DFT results

According to PBEsol, Pb5S3Se2 (space group C2/m) has a ΔH$_f$ of -0.6 eV per atom.